DFT results

When a (101)-oriented surface of tetragonal YAg₄Al₂ in I4/mmm is calculated with r2SCAN meta-GGA, the γ_surf is 1.20 J/m^2. We ran r²SCAN+rVV10 on the (110) surface of PbB4O7 in Pmn21 and found that its γ_surf is 1.07 J/m^2. When a (100)-oriented surface of cubic ZrW₂ in Fd3̄m is calculated with r2SCAN meta-GGA, the γ_surf is 3.34 J/m^2. When the (10-10) surface of Sc5Te3 in P63/mcm is calculated with r²SCAN+rVV10, the γ_surf is 0.81 J/m^2.